First-principles data

DFT (PBEsol) run on TiAl in P-6m2, no. 187, biaxially strained by -3% in the (0001) plane, cell otherwise fixed (remark: without LO-TO splitting) finished: highest optical phonon frequency at Γ = 363 cm-1
MACE-MPA-0 (machine-learned potential) run on MgGeSi2O7 in C2, no. 5 finished: atomic volume = 10.7 Å³/atom
r2SCAN+rVV10 run on PdPtGeSi in Pm, no. 6, ε_[001] = -1.2%, uniaxial finished: theoretical bandgap energy = 0.00 eV
DFT (PBE) run on HfTi2SiO8 in Pmmm finished: theoretical bandgap energy = 1.32 eV
DFT (PBE) run on Mg3Cd3Zn2S8 in C2/m, no. 12, under 1.5 GPa pressure finished: lattice constant a = 24.49 Å, b lattice parameter = 3.722 Å, c = 6.460 Å, mass per unit volume = 4.516 g/cm3, average nearest-neighbor distance = 2.599 Å, minimum first-shell coordination distance d_min of Zn = 2.539 Å
DFT (PBEsol) run on NbMoN2 in P3m1, no. 156 finished: E_form = -0.93 eV/atom
DFT (PBEsol) run on Na4SnO4 in P-1, no. 2, ε_[001] = -3%, uniaxial finished: distance from Na to its farthest first-shell neighbor = 2.631 Å, strain averaged over the two transverse directions = 0.967 %
DFT (PBEsol) run on In2GaP3 in I-4m2, -1% biaxial strain in the (110) plane finished: lowest zone-centre optic mode frequency (negative when imaginary) = 61.04 cm-1
DFT (PBEsol) run on ordered ZnSe0.5Te0.5 in P3m1, no. 156, (0001)-plane biaxial strain: +2% finished: lattice constant a = 4.209 Å, c = 6.707 Å, mass per unit volume = 5.443 g/cm3, average nearest-neighbor distance = 2.506 Å, minimum first-shell coordination distance d_min of Te = 2.601 Å, distance from Te to its farthest first-shell neighbor = 2.629 Å
rVV10+U run on CuBiCl4 in Cmmm, no. 65 (remark: doubtful) finished: effective mass of electrons = 0.71 m₀
DFT-LDA run on NaFeH4 in Cmmm finished: N(E) within ~0.2 eV of E_F = 0.444 states/eV per atom, spin polarisation near the Fermi level = -86.40 %, largest on-site spin moment = 1.722 μB
DFT (PBE) run on Li2TaNbO6 in P4/m, no. 83 finished: lowest zone-centre optic mode frequency (negative when imaginary) = -212.9 cm-1